{"compound": "polar orthorhombic (Pca21) Hf0.5Zr0.5O2 with Ge on 6.25% of the cation sites", "system": "(001) film with ε_xx = ε_yy = -1% in the film plane, one Hf15Zr15Ge2O64 SQS supercell, homogeneous reversal via space group Pbcm, O atoms traversing the cation planes", "method": "DFT-r2SCAN", "remark": "the same calculation in r2SCAN+rVV10 missed its lab check; real films switch at far lower fields", "intrinsic coercive field from the maximum slope of the switching path, forward [MV/cm]": 18.1, "intrinsic E_c from the steepest slope of the path (backward) [MV/cm]": 18.5}
{"compound": "Hf0.5Zr0.5O2 (polar orthorhombic, Pca2_1) co-doped with Al on 6.25% and Si on 3.12% of cation sites, with charge-compensating vacancies on 1.56% of the O sublattice", "system": "at zero stress, one Zr15Hf14Al2SiO63 SQS realization, spatially uniform switching, roles of polar and spacer layers exchanged", "method": "r²SCAN+rVV10", "remark": "this method missed its lab check; the polar phase is strongly distorted; real films switch at far lower fields", "intrinsic coercive field from the maximum slope of the switching path, forward [MV/cm]": 7.4, "intrinsic E_c from the steepest slope of the path (backward) [MV/cm]": 4.1}
{"compound": "cation-codoped polar orthorhombic Hf0.5Zr0.5O2 containing Sc (12.5% of cation sites) and Ta (12.5% of cation sites)", "system": "σ = 0, Hf12Zr12Sc4Ta4O64 SQS (one configuration), homogeneous P reversal through Pbcm, O anions traversing the metal planes", "method": "DFT-PBEsol", "remark": "the same calculation in r2SCAN+rVV10 missed its lab check; real films switch at far lower fields", "intrinsic coercive field from the maximum slope of the switching path, forward [MV/cm]": 17.7, "intrinsic E_c from the steepest slope of the path (backward) [MV/cm]": 16.7}
{"compound": "wurtzite ZnO", "system": "stress-free, uniform polarization reversal through the layered hexagonal structure", "method": "r²SCAN+rVV10", "remark": "this method missed its lab check; real films switch at far lower fields", "intrinsic coercive field from the maximum slope of the switching path, forward [MV/cm]": 18.2, "intrinsic E_c from the steepest slope of the path (backward) [MV/cm]": 18.2}
{"compound": "Sc-substituted polar orthorhombic ZrO2 with Sc on 6.25% of cation sites and 1.56% of the O sites vacant to compensate it", "system": "0% biaxially strained (111) film, disorder represented by a single Zr30Sc2O63 SQS, concerted polarization flip along the tetragonal pathway", "method": "DFT-r2SCAN", "remark": "the same calculation in r2SCAN+rVV10 missed its lab check; real films switch at far lower fields", "intrinsic coercive field from the maximum slope of the switching path, forward [MV/cm]": 8.7, "intrinsic E_c from the steepest slope of the path (backward) [MV/cm]": 7.7}
{"compound": "Ca-substituted polar orthorhombic ZrO2 with Ca on 3.12% of cation sites and 1.56% of the O sites vacant to compensate it", "system": "(001) layer under equibiaxial strain of -3%, one Zr31CaO63 special quasi-random cell, domain-wall-free switching with interchange of spacer and polar sublayers", "method": "DFT (LDA)", "remark": "the same calculation in r2SCAN+rVV10 missed its lab check; real films switch at far lower fields", "intrinsic coercive field from the maximum slope of the switching path, forward [MV/cm]": 13.7, "intrinsic E_c from the steepest slope of the path (backward) [MV/cm]": 10.4}
{"compound": "polar orthorhombic (Pca21) ZrO2 with Ba on 3.12% of the cation sites and compensating vacancies on 1.56% of the O sites", "system": "(001) film at -3% biaxial strain, one quasi-random Zr31BaO63 cell, uniform polarization reversal with oxygen crossing the cation planes, through Pbcm", "method": "DFT (LDA)", "remark": "the same calculation in r2SCAN+rVV10 missed its lab check; real films switch at far lower fields", "intrinsic coercive field from the maximum slope of the switching path, forward [MV/cm]": 19.4, "intrinsic E_c from the steepest slope of the path (backward) [MV/cm]": 15.8}
{"compound": "wurtzite GaN with Be on 6.25% of the cation sites and compensating vacancies on 2.08% of the N sites", "system": "fully relaxed, one Ga45Be3N47 SQS, uniform switching through the layered hexagonal (P6_3/mmc) structure", "method": "r²SCAN+rVV10", "remark": "this method missed its lab check; real films switch at far lower fields", "intrinsic coercive field from the maximum slope of the switching path, forward [MV/cm]": 41.3, "intrinsic E_c from the steepest slope of the path (backward) [MV/cm]": 40.2}
{"compound": "polar orthorhombic (Pca21) Hf0.5Zr0.5O2 with Ce on 12.5% of the cation sites", "system": "σ = 0, Hf14Zr14Ce4O64 SQS (one configuration), homogeneous P reversal through Pbcm, O anions traversing the metal planes", "method": "DFT-r2SCAN", "remark": "the same calculation in r2SCAN+rVV10 missed its lab check; real films switch at far lower fields", "intrinsic coercive field from the maximum slope of the switching path, forward [MV/cm]": 15.1, "intrinsic E_c from the steepest slope of the path (backward) [MV/cm]": 15.2}
{"compound": "w-Al0.83Sc0.17N:In with In at 2.08% of cation sites", "system": "fully relaxed, one Al39Sc8InN48 SQS, uniform switching through the layered hexagonal (P6_3/mmc) structure", "method": "DFT (LDA)", "remark": "the same calculation in r2SCAN+rVV10 missed its lab check; real films switch at far lower fields", "intrinsic coercive field from the maximum slope of the switching path, forward [MV/cm]": 18.1, "intrinsic E_c from the steepest slope of the path (backward) [MV/cm]": 18.3}
{"compound": "Ba-substituted polar orthorhombic HfO2 with Ba on 3.12% of cation sites and 1.56% of the O sites vacant to compensate it", "system": "(111) film with ε_xx = ε_yy = +2% in the film plane, one Hf31BaO63 SQS supercell, homogeneous reversal via space group Pbcm, O atoms traversing the cation planes", "method": "DFT (LDA)", "remark": "the same calculation in r2SCAN+rVV10 missed its lab check; real films switch at far lower fields", "intrinsic coercive field from the maximum slope of the switching path, forward [MV/cm]": 20.2, "intrinsic E_c from the steepest slope of the path (backward) [MV/cm]": 18.5}
{"compound": "Ca-Si co-doped wurtzite AlN with 8.33% Ca and 8.33% Si on the cation sites", "system": "film orientation (0001), biaxial strain -2%, one Al40Ca4Si4N48 SQS, switching path: uniform, via layered hexagonal", "method": "DFT-PBEsol", "remark": "the same calculation in r2SCAN+rVV10 missed its lab check; real films switch at far lower fields", "intrinsic coercive field from the maximum slope of the switching path, forward [MV/cm]": 46.1, "intrinsic E_c from the steepest slope of the path (backward) [MV/cm]": 47.2}
{"compound": "HfO2 (polar orthorhombic, Pca2_1) co-doped with Gd on 3.12% and Sc on 3.12% of cation sites, with charge-compensating vacancies on 1.56% of the O sublattice", "system": "at zero stress, one Hf30GdScO63 SQS realization, spatially uniform switching, roles of polar and spacer layers exchanged", "method": "DFT (LDA)", "remark": "the same calculation in r2SCAN+rVV10 missed its lab check; another path to the same state is lower; real films switch at far lower fields", "intrinsic coercive field from the maximum slope of the switching path, forward [MV/cm]": 22.3, "intrinsic E_c from the steepest slope of the path (backward) [MV/cm]": 17.1}
{"compound": "Mg-substituted polar orthorhombic HfO2 with Mg on 3.12% of cation sites and 1.56% of the O sites vacant to compensate it", "system": "(001) layer under equibiaxial strain of -2%, one Hf31MgO63 special quasi-random cell, domain-wall-free switching with interchange of spacer and polar sublayers", "method": "r²SCAN+rVV10", "remark": "this method missed its lab check; real films switch at far lower fields", "intrinsic coercive field from the maximum slope of the switching path, forward [MV/cm]": 17.1, "intrinsic E_c from the steepest slope of the path (backward) [MV/cm]": 15.4}
{"compound": "cation-codoped polar orthorhombic ZrO2 containing Y (12.5% of cation sites) and Nb (12.5% of cation sites)", "system": "σ = 0, Zr24Y4Nb4O64 SQS (one configuration), homogeneous P reversal through Pbcm, O anions traversing the metal planes", "method": "DFT (LDA)", "remark": "the same calculation in r2SCAN+rVV10 missed its lab check; real films switch at far lower fields", "intrinsic coercive field from the maximum slope of the switching path, forward [MV/cm]": 14.5, "intrinsic E_c from the steepest slope of the path (backward) [MV/cm]": 15.4}
{"compound": "HfO2:(Nb,N) in the polar Pca2₁ phase, 12.5% cation-site Nb and 6.25% anion-site N", "system": "σ = 0, Hf28Nb4O60N4 SQS (one configuration), homogeneous P reversal through Pbcm, O anions traversing the metal planes", "method": "DFT-PBEsol", "remark": "the same calculation in r2SCAN+rVV10 missed its lab check; real films switch at far lower fields", "intrinsic coercive field from the maximum slope of the switching path, forward [MV/cm]": 17.7, "intrinsic E_c from the steepest slope of the path (backward) [MV/cm]": 17.1}
{"compound": "polar orthorhombic (Pca21) ZrO2 with Y on 6.25% of the cation sites and Nb on 6.25% of the cation sites", "system": "stress-free, one quasi-random Zr28Y2Nb2O64 cell, uniform polarization reversal through the tetragonal structure", "method": "DFT (LDA)", "remark": "the same calculation in r2SCAN+rVV10 missed its lab check; probably an upper bound; real films switch at far lower fields", "intrinsic coercive field from the maximum slope of the switching path, forward [MV/cm]": 9.0, "intrinsic E_c from the steepest slope of the path (backward) [MV/cm]": 9.6}
{"compound": "Zn-Hf co-doped wurtzite GaN with 8.33% Zn and 8.33% Hf on the cation sites", "system": "fully relaxed, one Ga40Zn4Hf4N48 SQS, uniform switching through the layered hexagonal (P6_3/mmc) structure", "method": "DFT-PBEsol", "remark": "the same calculation in r2SCAN+rVV10 missed its lab check; real films switch at far lower fields", "intrinsic coercive field from the maximum slope of the switching path, forward [MV/cm]": 29.8, "intrinsic E_c from the steepest slope of the path (backward) [MV/cm]": 28.9}
{"compound": "Hf0.5Zr0.5O2 (polar orthorhombic, Pca2_1) co-doped with Y on 6.25% and Sc on 6.25% of cation sites, with charge-compensating vacancies on 3.12% of the O sublattice", "system": "σ = 0, Hf14Zr14Y2Sc2O62 SQS (one configuration), homogeneous P reversal through Pbcm, O anions traversing the metal planes", "method": "r²SCAN+rVV10", "remark": "this method missed its lab check; the polar phase is strongly distorted; real films switch at far lower fields", "intrinsic coercive field from the maximum slope of the switching path, forward [MV/cm]": 23.4, "intrinsic E_c from the steepest slope of the path (backward) [MV/cm]": 22.4}
{"compound": "wurtzite AlN with Si on 18.8% of the cation sites and compensating vacancies on 6.25% of the cation sites", "system": "stress-free, one quasi-random Al36Si9N48 cell, uniform polarization reversal through the layered hexagonal structure", "method": "r²SCAN+rVV10", "remark": "this method missed its lab check; real films switch at far lower fields", "intrinsic coercive field from the maximum slope of the switching path, forward [MV/cm]": 31.1, "intrinsic E_c from the steepest slope of the path (backward) [MV/cm]": 32.0}
{"compound": "La-substituted polar orthorhombic Hf0.5Zr0.5O2 with La on 6.25% of cation sites and 1.56% of the O sites vacant to compensate it", "system": "at zero stress, one Hf15Zr15La2O63 SQS realization, spatially uniform switching, roles of polar and spacer layers exchanged", "method": "DFT-r2SCAN", "remark": "the same calculation in r2SCAN+rVV10 missed its lab check; real films switch at far lower fields", "intrinsic coercive field from the maximum slope of the switching path, forward [MV/cm]": 10.8, "intrinsic E_c from the steepest slope of the path (backward) [MV/cm]": 5.2}
{"compound": "polar orthorhombic (Pca21) Hf0.5Zr0.5O2 with Ce on 6.25% of the cation sites", "system": "(001) film at -3% biaxial strain, one quasi-random Hf15Zr15Ce2O64 cell, uniform polarization reversal with oxygen crossing the cation planes, through Pbcm", "method": "DFT-r2SCAN", "remark": "the same calculation in r2SCAN+rVV10 missed its lab check; real films switch at far lower fields", "intrinsic coercive field from the maximum slope of the switching path, forward [MV/cm]": 21.2, "intrinsic E_c from the steepest slope of the path (backward) [MV/cm]": 16.9}
{"compound": "Sc-doped wurtzite GaN (41.7% of cations replaced), dopants in full columns along [0001]", "system": "Ga28Sc20N48 cell relaxed to zero stress, spatially uniform P reversal passing through the layered hexagonal configuration", "method": "DFT-PBEsol", "remark": "the same calculation in r2SCAN+rVV10 missed its lab check; real films switch at far lower fields", "intrinsic coercive field from the maximum slope of the switching path, forward [MV/cm]": 15.2, "intrinsic E_c from the steepest slope of the path (backward) [MV/cm]": 15.2}
{"compound": "polar orthorhombic (Pca21) HfO2 with Ti on 6.25% of the cation sites", "system": "(111) layer under equibiaxial strain of +2%, one Hf30Ti2O64 special quasi-random cell, domain-wall-free switching with interchange of spacer and polar sublayers", "method": "DFT-r2SCAN", "remark": "the same calculation in r2SCAN+rVV10 missed its lab check; real films switch at far lower fields", "intrinsic coercive field from the maximum slope of the switching path, forward [MV/cm]": 6.8, "intrinsic E_c from the steepest slope of the path (backward) [MV/cm]": 6.8}